Calculated properties

hybrid DFT (HSE06) gives CuAg₂SbS₄ (space group I4̄2m) a calculated smallest direct gap of 0.717 eV.